First-principles data

Calculations on the reaction O-[C4H12NSi]* + Ru(acac)3 → O-Ru(acac)2* + [C4H12NSi]acac (Ru(acac)3 = tris(acetylacetonato)ruthenium) at a full inhibitor layer of bis(dimethylamino)dimethylsilane (bound by SiMe2(NMe2)2 + H* → SiC4H12N* + C2H7N; 2.1 per nm²), less one molecule per cell, on amorphous SiO2 with 4.1 OH per nm² (1.45 nm² cell, gas at 10 Pa) with transition-state theory on rev-vdW-DF2//r2SCAN+rVV10 (remark: not checked against measurements; one patch of a glass that a learned potential made; the reference layer relaxed to a lower form; the slab has a lower form; with estimated vibrations) yield a log10 k_fwd (k_fwd in s⁻¹, adsorbed reactant) at 250 °C of -23.7. Calculations on the reaction [C5H9O2]* + Ru(EtCp)2 → EtCp* + [C5H9O2]Ru(EtCp) (Ru(EtCp)2 = bis(ethylcyclopentadienyl)ruthenium) at a full inhibitor layer of pivalic acid (bound by tBuCOOH + NH2* → C5H9O2* + NH3; 3.4 per nm²), less one molecule per cell, on a-Si₃N₄ with an areal density of 4.3 per nm² for NH₂ and 4.3 per nm² for NH (1.16 nm² surface unit cell, gas-phase pressure of 10 Pa) with transition-state theory on rev-vdW-DF2//r2SCAN+rVV10 (remark: not checked against measurements; from a constrained structure, not a true saddle; its edge-sharing tetrahedra may be unusually reactive; one patch of a glass that a learned potential made; the slab has a lower form; with estimated vibrations) yield a log10 k_fwd (k_fwd in s⁻¹, adsorbed reactant) at 250 °C of -47.1. With transition-state theory on ωB97M-V//r2SCAN+rVV10, we obtain for the reaction [C2H5O]* + HfCp(NMe2)3 → NMe2* + [C2H5O]Hf(C5H5)(NMe2)2 (HfCp(NMe2)3 = (cyclopentadienyl)tris(dimethylamido)hafnium) at a full inhibitor layer of ethanol (bound by EtOH + OH* → C2H5O* + H2O; 5.9 per nm²) on amorphous HfO2 with 6.7 OH per nm² (1.19 nm² cell, gas at 10 Pa) (remark: not checked against measurements; a higher saddle may lie on the way; from a constrained structure, not a true saddle; one patch of a glass that a learned potential made; the constraint may raise the top; with estimated vibrations) a log10 k_fwd (k_fwd in s⁻¹, adsorbed reactant) at 250 °C of -21.8. Calculations on the reaction C3H7Cl2OSi* + H2 → C3H8Cl2OSi + H* at a full inhibitor layer of trichloro(propyl)silane (bound by Si(nPr)Cl3 + H* → SiC3H7Cl2* + HCl; 2.7 per nm²) on amorphous Al₂O₃ with 7.2 OH/nm² (1.11 nm² surface unit cell, gas-phase pressure of 10 Pa) with transition-state theory on rev-vdW-DF2//r2SCAN+rVV10 (remark: r2SCAN+rVV10 missed its lab check on layers' densities and losses; one patch of a glass that a learned potential made; the slab has a lower form; with estimated vibrations) yield a log10 k_fwd (k_fwd in s⁻¹, adsorbed reactant) at 250 °C of -10.9.